Simulation summary

Compound & Space group & Functional & Remark & net magnetization [μ_B/atom] \\
\hline
tetragonal PbPd$_2$Ho$_2$ & P4/mbm & r²SCAN & 4f moments left out & 0.00 \\
tetragonal InRu$_2$Gd$_2$ & P4/mbm & r²SCAN & - & 2.82 \\